At the PBE level, Cu2NiO3 (space group No. 131) shows a c33 of 351.5 GPa and a c44 of 14.41 GPa. According to PBE, NaReO4 (space group I41/a) (on the lattice of AgReO4) has a c33 of 44.91 GPa, a c44 of 8.82 GPa, a VRH Poisson's ratio of 0.347, a polycrystalline longitudinal elastic wave velocity vl of 2.524 km/s, an aggregate shear-wave velocity VS of 1.222 km/s and a Debye temperature from elastic constants of 165.6 K.